DFT results

r²SCAN ΔSCF on r²SCAN+rVV10 geometries predicts that a Si atom (bonded to 2 N and 2 C) of intact adsorbed SiMe2(NMe2)2 on a-HfO2 with F coverage of 6.7 nm⁻² (coverage 0.84 × 10¹⁴ cm⁻²) (remark: its lab check passed, but had no case like this; one small patch, and a learned potential made the glass; the surface is metastable, as it has a lower form) has a binding energy Eb of the silicon 2p3/2 level with respect to the vacuum level of the surface without adsorbates (calibrated to one measured line) of 107.49 eV.

PBEsol ΔSCF on r²SCAN+rVV10 geometries predicts that a surface Si atom (bonded to 4 Ni and Si, and to N of the adsorbate; 0.1 Å above the adsorbate-free surface's top heavy atom; one of 2 alike) beside intact adsorbed Hf(NMe2)4 on clean (010) face of orthorhombic NiSi (Pnma, shortest axis b) (coverage 0.44 × 10¹⁴ cm⁻²) (remark: its lab check passed, but had no case like this; the thin slab distorts; the surface is metastable, as it has a lower form; partly dissociated, with a bond stretched by over 18%) has a Si 2p3/2 binding energy (referenced to the Fermi level, calibrated to one measured line) of 99.85 eV and a Si 2p3/2 BE shift from the substrate signal of 0.09 eV.

r²SCAN ΔSCF on r²SCAN+rVV10 geometries predicts that a surface Si atom (bonded to Si and 2 Ge, and to N of the adsorbate; 0.4 Å below the adsorbate-free surface's top heavy atom) beside intact adsorbed SiMe3(NMe2) on bare Si0.5Ge0.5(100), with buckled dimers (p(2×2)) (coverage 0.82 per nm²) (remark: its lab check passed, but had no case like this; one random arrangement of the alloy) has a binding energy Eb of the silicon 2p3/2 level with respect to the vacuum level of the surface without adsorbates (calibrated to one measured line) of 104.91 eV, a Si 2p3/2 BE shift from the substrate signal of 0.70 eV, a Si 2p3/2 initial-state shift vs. the substrate line of 0.60 eV and a Si 2p3/2 XPS shift due to final-state effects, measured from the substrate's own peak of 0.10 eV.

r²SCAN ΔSCF on r²SCAN+rVV10 geometries gives a Si atom (in C3H9Si; bonded to 3 C, and to 3 Cu of the surface) of the adsorbed product of the step SiHMe3 → SiMe3* + H* on uncovered (111) face of copper (coverage 1.14 × 10¹⁴ cm⁻²) (remark: its lab check passed, but had no case like this; the product may have lower forms) a Si 2p3/2 binding energy (referenced to the Fermi level, calibrated to one measured line) of 99.51 eV.